First-principles data

r²SCAN predicts that an O atom (bonded to 1 In, 1 Ga and 2 Zn; 3.45 Å from the defect) at an O vacancy holding one H (charge +1; as H on metal; the missing O was bonded to 2 In, 1 Ga and 1 Zn; nearest metals Ga at 1.7 Å, In at 2.4 Å, Zn at 2.6 Å, In at 2.8 Å and Zn at 3.2 Å) in amorphous form of InGaZnO₄ (remark: such values missed their lab check; a learned potential made the glass; the sign means little, as η is near 1) has a quadrupole coupling C_Q of ¹⁷O of 3.16 MHz and a field-gradient asymmetry η of 0.95. DLPNO-CCSD(T)/CBS//B3LYP-D4 plus ωB97M-V/SMD solvation gives the aqueous reaction HCl + SiF(OSiH3)3 → SiFCl(OSiH3)2 + SiH3(OH) (undissociated molecules at 1 mol/L in pure water, no explicit solvent) (remark: checked against only a few measurements) a Gibbs energy of reaction at 25 °C of 24.1 kJ/mol. HSE gives a B atom occupying a Ge lattice site (BGe) in alpha-quartz germanium dioxide (charge 0, spin 1/2, about C1 symmetry, nucleus: B with 3 O at 1.37 to 1.38 Å, part of the defect, 2.53 Å from the atom with the most spin) (remark: in a test radical the isotropic part was over 25% off the all-electron value) an isotropic ¹¹B hyperfine coupling a of -0.22 MHz and an axial ¹¹B hyperfine coupling b (A∥ = a + 2b) of 1.27 MHz. HSE gives wurtzite GaN with 8.33% Sc on the cation sublattice (unstressed, disorder represented by a single Ga₄₄Sc₄N₄₈ quasirandom cell) a lattice constant a of 3.213 Å and a lattice constant c of 5.192 Å. transition-state theory with Eckart tunneling on ωB97M-V//ωB97X-D3(BJ) predicts that the oxidative addition Ru(CO)₄(g) + CH₄(g) → RuH(CH₃)(CO)₄(g) (remark: this method missed its lab check on rates; may be far slower at low pressure) has a log10 of the rate constant in cm³ molecule⁻¹ s⁻¹ (100 °C, high-pressure limit) of -20.0, a log10 of the rate constant in cm³ molecule⁻¹ s⁻¹ (200 °C, high-pressure limit) of -18.5, a log10 of the rate constant in cm³ molecule⁻¹ s⁻¹ (300 °C, high-pressure limit) of -17.5 and a log10 of the rate constant in cm³ molecule⁻¹ s⁻¹ (400 °C, high-pressure limit) of -16.8. GGA-PBEsol gives Mo lattice sites left vacant at random in Mo₂N (dimolybdenum nitride) (I4₁/amd, no. 141) (9% of Mo sites, equivalent to 6.2 per 100 total lattice sites) (remark: the perfect host distorts too; even the perfect host changes shape in PBEsol, so it may not keep this structure) a shortest distance from N to the nearest N of 2.65 Å, a shortest distance from N to the nearest Mo of 1.95 Å and a shortest distance from Mo to the nearest Mo of 2.52 Å. r2SCAN with semicore states gives the 102 O atoms in amorphous In-Zn oxide (In:Zn = 5:1) (defect-free, quenched sample 1) (remark: such values missed their lab check; a learned potential made the glass) a mean size of the quadrupole coupling C_Q of ¹⁷O (over all) of 3.02 MHz, a mean size of the quadrupole coupling C_Q of ¹⁷O (over the 26 bonded to 3 metals) of 4.84 MHz, a mean size of the quadrupole coupling C_Q of ¹⁷O (over the 71 bonded to 4 metals) of 2.45 MHz and a mean size of the quadrupole coupling C_Q of ¹⁷O (over the 5 bonded to 5 metals) of 1.61 MHz. harmonic transition-state theory on optB88-vdW//rev-vdW-DF2 gives the reaction Ir(acac)(CO)2* → Ir(acac)(CO)* + CO* on Ir(111) precovered with 7.4 Si per nm² (1.61 nm² cell, acac: acetylacetonate) (remark: the same calculation in rev-vdW-DF2 missed its lab check on clean surfaces' barriers; only an estimate, as no saddle converged; may be too fast, as any rise to the separated fragments isn't counted) a log10 of the forward rate constant in s⁻¹ (200 °C) of 8.4, a log10 of the forward rate constant in s⁻¹ (300 °C) of 9.4, a log10 of the forward rate constant in s⁻¹ (400 °C) of 10.0 and a log10 of the reaction probability per collision from the gas (300 °C) of 0.0. PBE0-D3(BJ) on r2SCAN+rVV10 geometries gives one N2 molecule in amorphous Al₂O₃ network (guest in the most stable position of one cell, its centre 1.64 Å from the nearest atom of the empty glass, nearest guest–host pair N–Al at 2.45 Å) (remark: not checked against measurements; a learned potential made the glass; bonds of the glass change; for the intact gas, which may also react with the glass) a solution energy (from the free gas, negative if bound) of 0.68 eV. r2SCAN+rVV10//rev-vdW-DF2 gives SiF₂N(CH₃)₂* → N(CH₃)₂* + SiF₂* on Si-terminated TaSi₂(10-12) (remark: the same calculation in rev-vdW-DF2 missed its lab check) an activation barrier from the adsorbed reactant of 0.90 eV. r2SCAN+rVV10 gives a single Mn adatom on free-standing monolayer h-BN containing a B monovacancy with its 3 edge atoms substituted by O (remark: this method missed its lab check) a binding energy (at its deepest site, against the free atom, positive if bound) of 0.31 eV, an energy relative to the free atom (at the transition state for passing through) of 2.22 eV, an energy relative to bulk Mn (at its deepest site) of 3.15 eV, an energy relative to bulk Mn (at the transition state for passing through) of 5.68 eV, an energy relative to an adatom on the pristine sheet (at its deepest site) of -0.14 eV and an energy relative to an adatom on the pristine sheet (at the transition state for passing through) of 2.39 eV. r2SCAN with HSE06 band edges gives Ni on Al's site in α-AlF3 (R-3c) (in the growth that favours it most, with chemical potentials relative to the elements of -4.69 eV for Ni and -12.23 eV for Al) (remark: not checked against measurements) a formation energy with Fermi level at valence band top (charge +1) of -1.34 eV, a formation energy with Fermi level at valence band top (charge 0) of 0.69 eV and a formation energy with Fermi level at valence band top (charge -1) of 4.56 eV. r²SCAN predicts that a Si atom occupying a Ga lattice site (SiGa) in cubic gallium arsenide (charge +1, Td symmetry, atom: the defect's Si, with 4 As as neighbours) has an on-site force constant (stiffest axis, with all other atoms held) of 12.1 eV/Å², an on-site force constant (middle axis, with all other atoms held) of 12.1 eV/Å² and an on-site force constant (softest axis, with all other atoms held) of 12.1 eV/Å². r²SCAN gives an added Cd atom in organosilicate glass (SiCOH), methyl-to-silicon ratio 2:3 (net charge 0, mean of the cells) (remark: the glass is a bond-switching model) a Bader charge of Cd (at the start of migration) of 0.09 e, a net spin moment (at the start of migration) of 0 μB, a distance from Cd to its nearest atom (at the start of migration) of 3.10 Å and a strain energy of the glass (at the start of migration) of 0.02 eV. a collision-limit estimate on PBE0-D3(BJ) gives the gas-phase reaction Ta(NMe2)3 → Ta(NMe2)2 + NMe2 (remark: not checked against measurements) a log10 of an upper bound on the high-pressure rate constant in s⁻¹ (200 °C) of -18.9, a log10 of an upper bound on the high-pressure rate constant in s⁻¹ (300 °C) of -12.2 and a log10 of an upper bound on the high-pressure rate constant in s⁻¹ (400 °C) of -7.5. LAK on r2SCAN geometries gives an In atom (bonded to 5 O at 2.09 to 2.28 Å) in amorphous In-Ga-Zn oxide (In:Ga:Zn = 3:1:2) (defect-free, quenched sample 6) (remark: such values missed their lab check, which had only other elements; a learned potential made the glass) a quadrupole coupling C_Q of ¹¹⁵In of 356 MHz.